1. monoclinic MoW3O12 (Cm): r2SCAN+rVV10 cell volume per atom 12 A^3/atom